Calculated properties

bare Rh(111) slab, surface Rh atom (bonded to 9 Rh, and to Ru of the adsorbate; level with the adsorbate-free surface's top heavy atom) beside the adsorbed product of the step Ru(dmbd)(CO)3 → Ru(dmbd)(CO)2* + CO* (dmbd = 2,3-dimethylbutadiene), surface concentration Γ = 1.01 nm⁻² | RPBE ΔSCF on r2SCAN+rVV10 geometries (remark: its lab check passed, but had no case like this; the product may have lower forms) | binding energy of the Rh 3d5/2 photoemission line (zero at the Fermi level, calibrated using one measured line): 306.92 eV | rhodium 3d5/2 core-electron binding energy shift (ΔCEBE) from the same level in the substrate: -0.30 eV